Calculated properties

ordered W0.5Mo0.5S0.5Se1.5 (space group Pmn21, no. 31), two-dimensional structure, 3-layer stack by DFT (LDA) (remark: doubtful) => valence band maximum below the vacuum level 4.75 eV
antifluorite K2Se (space group Fm-3m), (111) surface, 12.9 Å film by DFT-PBE => valence band maximum below the vacuum level 3.36 eV
wolframite-type manganese tungsten oxide, (001) surface, film thickness 10.0 Å by DFT-PBEsol => valence band maximum below the vacuum level 5.33 eV
ilmenite-type zinc metagermanate, (11-20) surface, film thickness 7.5 Å by DFT (LDA) => valence band maximum below the vacuum level 7.53 eV
dibarium stannate, (001)-oriented slab, thickness ~13 Å, Pb replacing the outermost Ba atoms by DFT-PBE => valence band maximum below the vacuum level 5.05 eV
C3 Ge2 Si5 (space group C2, no. 5), (100) surface, film thickness 15.3 Å by LAK => valence band maximum below the vacuum level 4.83 eV
magnesium silicon nitride, (110)-oriented slab, thickness ≈ 10 Å, indices referred to the ordered cell by DFT (LDA) => valence band maximum below the vacuum level 5.45 eV
aluminium arsenide, (110)-oriented slab, thickness ~12 Å, P replacing the outermost As atoms by PBE0@PBE => valence band maximum below the vacuum level 6.16 eV
ordered BiSbSe1.5Te1.5, neutral point defect V_Te (next to 3 Sb) in a sheet, 20-atom host supercell by DFT (LDA) (remark: doubtful) => valence band maximum below the vacuum level 5.14 eV
Nb1 P1 S4 (space group I-4, no. 82), (100) surface, film thickness 11.3 Å by revPBE (remark: doubtful: the cells may differ in a second way, such as a distortion that only some of them made, so their differences needn't come from the stated change) => valence band maximum below the vacuum level 6.25 eV
Br6 Cd1 Ge1 (space group R3, no. 146), two-dimensional structure, 3-layer stack by r2SCAN+D3(BJ) (remark: doubtful) => valence band maximum below the vacuum level 7.20 eV
Ca1 Sb2 Zn2 (space group P-3m1, no. 164), (11-20) surface, film thickness 4.4 Å by DFT (LDA) => valence band maximum below the vacuum level 4.78 eV